{"formula": "rhombohedral In7PAs6", "sg": "R3m, No. 160", "xc": "PET-OMat-S (machine-learned potential)", "elastic constant C44 [GPa]": 23.17, "Poisson's ratio (Hill average)": 0.272, "Vickers hardness (empirical estimate) [GPa]": 4.010, "longitudinal speed of sound in a polycrystal [km/s]": 4.032, "transverse speed of sound in a polycrystal [km/s]": 2.256, "elastic Debye temperature [K]": 242.8}
{"formula": "trigonal Cd4HgZnS6", "sg": "P3m1, No. 156", "xc": "MACE-MPA-0 (machine-learned potential)", "elastic constant C44 [GPa]": 13.80, "Poisson's ratio (Hill average)": 0.360, "longitudinal speed of sound in a polycrystal [km/s]": 3.850, "transverse speed of sound in a polycrystal [km/s]": 1.801, "elastic Debye temperature [K]": 205.3}
{"formula": "cubic NbTiMn4", "sg": "F-43m, No. 216", "xc": "DFT (r2SCAN)", "remark": "doubtful", "elastic constant C44 [GPa]": 95.76, "largest spin moment on one atom [μB]": 1.953, "Poisson's ratio (Hill average)": 0.268, "longitudinal speed of sound in a polycrystal [km/s]": 6.326, "transverse speed of sound in a polycrystal [km/s]": 3.561, "elastic Debye temperature [K]": 496.3}
{"formula": "tetragonal YAgNiGe2", "sg": "I-4m2, No. 119", "xc": "PET-OMat-S (machine-learned potential)", "elastic constant C44 [GPa]": 47.92, "Poisson's ratio (Hill average)": 0.324, "longitudinal speed of sound in a polycrystal [km/s]": 4.609, "transverse speed of sound in a polycrystal [km/s]": 2.353, "elastic Debye temperature [K]": 299.5}
{"formula": "tetragonal NaCd2InSe4", "sg": "I-42m, No. 121", "xc": "PET-MAD-S 1.6 (machine-learned potential)", "elastic constant C44 [GPa]": 15.27, "highest zone-centre vibration of the computed cell [cm⁻¹]": 205.8, "Poisson's ratio (Hill average)": 0.375, "longitudinal speed of sound in a polycrystal [km/s]": 3.349, "transverse speed of sound in a polycrystal [km/s]": 1.499, "elastic Debye temperature [K]": 162.8}
{"formula": "rhombohedral K2BaW2O8", "sg": "R-3m, No. 166", "xc": "HISS", "elastic constant C44 [GPa]": 9.40, "highest zone-centre vibration of the computed cell [cm⁻¹]": 1003, "Poisson's ratio (Hill average)": 0.341, "longitudinal speed of sound in a polycrystal [km/s]": 3.225, "transverse speed of sound in a polycrystal [km/s]": 1.585, "elastic Debye temperature [K]": 203.9}
{"formula": "tetragonal Be4CdS5", "sg": "I-4m2, No. 119", "xc": "PET-OMAD-S (machine-learned potential)", "elastic constant C44 [GPa]": 53.75, "Poisson's ratio (Hill average)": 0.268, "longitudinal speed of sound in a polycrystal [km/s]": 6.768, "transverse speed of sound in a polycrystal [km/s]": 3.810, "elastic Debye temperature [K]": 501.5}
{"formula": "Sc2Pd3In2", "sg": "R-3m", "xc": "MACE-MPA-0 (machine-learned potential)", "elastic constant C44 [GPa]": 22.86, "Poisson's ratio (Hill average)": 0.343, "longitudinal speed of sound in a polycrystal [km/s]": 4.020, "transverse speed of sound in a polycrystal [km/s]": 1.967, "elastic Debye temperature [K]": 244.7}
{"formula": "tetragonal SrAuGe3", "sg": "I4mm, No. 107", "xc": "SevenNet-0 (machine-learned potential)", "elastic constant C44 [GPa]": 9.37, "Poisson's ratio (Hill average)": 0.436, "longitudinal speed of sound in a polycrystal [km/s]": 3.143, "transverse speed of sound in a polycrystal [km/s]": 1.058, "elastic Debye temperature [K]": 126.9}
{"formula": "rhombohedral Nb2TaMo4", "sg": "R3m, No. 160", "xc": "SevenNet-l3i5 (machine-learned potential)", "elastic constant C44 [GPa]": 43.06, "Poisson's ratio (Hill average)": 0.420, "longitudinal speed of sound in a polycrystal [km/s]": 5.184, "transverse speed of sound in a polycrystal [km/s]": 1.925, "elastic Debye temperature [K]": 253.9}
{"formula": "rhombohedral Ga5PAsSb3", "sg": "R3m, No. 160", "xc": "DFT (PBEsol)", "elastic constant C44 [GPa]": 31.04, "Poisson's ratio (Hill average)": 0.262, "Vickers hardness (empirical estimate) [GPa]": 4.988, "longitudinal speed of sound in a polycrystal [km/s]": 4.392, "transverse speed of sound in a polycrystal [km/s]": 2.494, "elastic Debye temperature [K]": 280.0}
{"formula": "BaLa2Ga3", "sg": "P4/mmm", "xc": "MACE-MPA-0 (machine-learned potential)", "elastic constant C44 [GPa]": 27.73, "Poisson's ratio (Hill average)": 0.281, "longitudinal speed of sound in a polycrystal [km/s]": 3.222, "transverse speed of sound in a polycrystal [km/s]": 1.778, "elastic Debye temperature [K]": 192.3}
{"formula": "hexagonal Ru5Pt", "sg": "P-62m, No. 189", "xc": "PET-MAD-S 1.6 (machine-learned potential)", "elastic constant C44 [GPa]": 120.7, "Poisson's ratio (Hill average)": 0.278, "longitudinal speed of sound in a polycrystal [km/s]": 5.730, "transverse speed of sound in a polycrystal [km/s]": 3.177, "elastic Debye temperature [K]": 439.4}
{"formula": "trigonal RbGeAs", "sg": "P3m1, No. 156", "xc": "PET-OMat-S (machine-learned potential)", "elastic constant C44 [GPa]": 16.73, "Poisson's ratio (Hill average)": 0.269, "longitudinal speed of sound in a polycrystal [km/s]": 3.459, "transverse speed of sound in a polycrystal [km/s]": 1.944, "elastic Debye temperature [K]": 206.7}
{"formula": "CoCu8", "sg": "I4/mmm", "xc": "EAM (force field)", "elastic constant C44 [GPa]": 79.74, "Poisson's ratio (Hill average)": 0.332, "longitudinal speed of sound in a polycrystal [km/s]": 4.764, "transverse speed of sound in a polycrystal [km/s]": 2.391, "elastic Debye temperature [K]": 351.2}
{"formula": "tetragonal Cu2TlGaSe4", "sg": "I-42m, No. 121", "xc": "DFT (LDA)", "elastic constant C44 [GPa]": 35.17, "Poisson's ratio (Hill average)": 0.339, "longitudinal speed of sound in a polycrystal [km/s]": 3.932, "transverse speed of sound in a polycrystal [km/s]": 1.939, "elastic Debye temperature [K]": 228.5}